Computed values

TiSnS3Se (space group P3m1), -3% biaxial strain in the (0001) plane
functional: PBE+D3(BJ)
E(ε) − E(0): 21.05 meV per atom
average in-plane stress (tensile positive): -5.334 GPa

2H-SiC, shear strain of +2.25% between the [0001] and [1-100] directions
functional: EDIP (force field)
E(ε) − E(0): 2.326 meV per atom
shear stress: 3.179 GPa

AlGa3O6 (space group Cm, #8), -2% [001] uniaxial strain
functional: SevenNet-0+D3(BJ) (machine-learned potential)
E(ε) − E(0): 2.677 meV per atom
tension-positive uniaxial stress: -4.154 GPa

Cd2SSe (space group P3m1), -3.6% biaxial strain in the (0001) plane, other dimensions held
functional: PBE+D3(BJ)
E(ε) − E(0): 32.44 meV per atom
average in-plane stress (tensile positive): -5.074 GPa

wurtzite InSb, (0001)-plane biaxial strain: -1%
functional: PBEsol
E(ε) − E(0): 2.026 meV per atom
average in-plane stress (tensile positive): -0.954 GPa

Ba2HgZnO4 (space group P4/mmm), +1% biaxial strain in the (001) plane
functional: PBE
E(ε) − E(0): 1.523 meV per atom
average in-plane stress (tensile positive): 1.393 GPa

B31 NiSi, (001)-plane biaxial strain: +1.2%
functional: SevenNet-l3i5 (machine-learned potential)
E(ε) − E(0): 2.190 meV per atom
average in-plane stress (tensile positive): 2.347 GPa

LiMg7 (space group P-6m2, #187), ε_biax = -1.5% in the (0001) plane, all other strains zero
functional: MEAM (force field)
E(ε) − E(0): 2.641 meV per atom
average in-plane stress (tensile positive): -1.290 GPa

high quartz (SiO2), under uniaxial strain of +2.4% in the [1-100] direction, other dimensions fixed
functional: non-SCC DFTB (tight binding)
E(ε) − E(0): 4.853 meV per atom
tension-positive uniaxial stress: 4.984 GPa

NdLaO3 (space group P3m1, #156), (0001)-plane biaxial strain: -1%
functional: SevenNet-0+D3(BJ) (machine-learned potential)
E(ε) − E(0): 2.110 meV per atom
average in-plane stress (tensile positive): -2.204 GPa

Ga3InAs2Sb2 (space group P3m1, #156), (0001)-plane biaxial strain: +2.4%
functional: PBE
E(ε) − E(0): 10.23 meV per atom
average in-plane stress (tensile positive): 2.298 GPa

InPO4 (space group Pnma, #62), under uniaxial strain of +2.4% in the [010] direction, other dimensions fixed
functional: PBEsol
E(ε) − E(0): 3.020 meV per atom
tension-positive uniaxial stress: 3.687 GPa

layered perovskite RuSr2O4, shear strain of +2.25% between the [100] and [001] directions
functional: PET-OMat-S (machine-learned potential)
E(ε) − E(0): 1.301 meV per atom
shear stress: 1.346 GPa

Hf2SSe3 (space group P3m1, #156), (0001)-plane biaxial strain: +1%
functional: rev-vdW-DF2
E(ε) − E(0): 2.252 meV per atom
average in-plane stress (tensile positive): 1.446 GPa

rhombohedral WS2, -1.6% [11-20] uniaxial strain
functional: MACE-MPA-0+D3(BJ) (machine-learned potential)
E(ε) − E(0): 3.720 meV per atom
tension-positive uniaxial stress: -4.288 GPa

Sn2CSi5 (space group Cmm2, #35), -3% [100] uniaxial strain
functional: PET-OMAD-S (machine-learned potential)
E(ε) − E(0): 6.525 meV per atom
tension-positive uniaxial stress: -3.147 GPa

GaInSb2 (space group P3m1, #156), -3.6% [11-20] uniaxial strain
functional: PBEsol
E(ε) − E(0): 9.307 meV per atom
tension-positive uniaxial stress: -2.600 GPa

ZrSi3O8 (space group Fmm2, #42), -1% [001] uniaxial strain
functional: PBE
E(ε) − E(0): 0.521 meV per atom
tension-positive uniaxial stress: -0.699 GPa

Zn2La (space group Imma, #74), (001)-plane biaxial strain: +1.6%
functional: PET-OMAD-S (machine-learned potential)
remark: doubtful: it relaxed to a cell whose proportions differ from the given one's by over 8%
E(ε) − E(0): 3.457 meV per atom
average in-plane stress (tensile positive): 1.669 GPa

KNbO3 (space group P4mm), -1% uniaxial strain along [100]
functional: PBEsol
E(ε) − E(0): 1.453 meV per atom
tension-positive uniaxial stress: -3.326 GPa

Mo3W2Ta (space group Pm, #6), -1.5% [100] uniaxial strain
functional: EAM (force field)
E(ε) − E(0): 3.862 meV per atom
tension-positive uniaxial stress: -5.227 GPa

GaInAsSb (space group P3m1, #156), (10-10)-plane biaxial strain: -0.8%
functional: SevenNet-l3i5 (machine-learned potential)
E(ε) − E(0): 0.808 meV per atom
average in-plane stress (tensile positive): -0.534 GPa

Zn3SeTe2 (space group I-4m2, #119), +1.2% [001] uniaxial strain
functional: SevenNet-l3i5 (machine-learned potential)
E(ε) − E(0): 0.376 meV per atom
tension-positive uniaxial stress: 0.369 GPa

Si2GeN4 (space group P21/m, #11), under uniaxial strain of +2% in the [100] direction, other dimensions fixed
functional: PBE
remark: doubtful: it includes the strain energy of another functional's geometry
E(ε) − E(0): -8.718 meV per atom

GaSe, sheet, +1.5% uniaxial strain along a shortest lattice vector, other dimensions held
functional: PET-OMAD-S (machine-learned potential)
E(ε) − E(0): 1.407 meV per atom
in-plane uniaxial stress (+ tensile, − compressive): 0.982 N/m

Sn2Cu2Au3Ag (space group Pm, #6), (001)-plane biaxial strain: +1.5%
functional: PET-MAD-S 1.6 (machine-learned potential)
E(ε) − E(0): 1.899 meV per atom
average in-plane stress (tensile positive): 1.040 GPa

Ge3SiO8 (space group C2/m, #12), -0.8% [001] uniaxial strain
functional: rigid-ion Morse (force field)
E(ε) − E(0): 0.639 meV per atom
tension-positive uniaxial stress: -2.805 GPa

Al3Mn6ZrAs3 (space group P-6m2, #187), ε_biax = +4.5% in the (0001) plane, all other strains zero
functional: PET-OMat-S (machine-learned potential)
E(ε) − E(0): 55.01 meV per atom
average in-plane stress (tensile positive): 11.85 GPa

La2LuAlO6 (space group C2/m), -3.6% uniaxial strain along [010], other dimensions held
functional: PET-OMat-S (machine-learned potential)
E(ε) − E(0): 14.84 meV per atom
tension-positive uniaxial stress: -10.65 GPa

Co3Ir4Ru (space group P2, #3), shear strain of +6.75% between the [001] and [010] directions
functional: PET-OMat-S (machine-learned potential)
E(ε) − E(0): 31.70 meV per atom
shear stress: 11.35 GPa

InH2F (space group P4/mmm, #123), (001)-plane biaxial strain: -1.5%
functional: PET-MAD-S 1.6 (machine-learned potential)
E(ε) − E(0): 3.383 meV per atom
average in-plane stress (tensile positive): -2.514 GPa

GaIn3P2As2 (space group Cm, #8), (001)-plane biaxial strain: -1%
functional: PBE
E(ε) − E(0): 1.604 meV per atom
average in-plane stress (tensile positive): -0.984 GPa